Computed values

- Zr2HgAl intermetallic (No. 139): PBEsol average volume per atom 20 Å³ per atom
- Sc5Co4Si (P4/mmm): HSE06 (remark: without LO-TO splitting) ω_max(Γ) 319 cm^-1
- Pd4Zn3Al intermetallic (No. 139): MACE-MPA-0 (machine-learned potential) (remark: doubtful: it relaxed to a cell whose proportions differ from the given one's by over 8%) formation energy -0.7 eV atom⁻¹
- Sc5Co intermetallic (No. 12), +1% biaxial strain in the (001) plane, other dimensions held: vdW-DF calculated E_gap 0.0 eV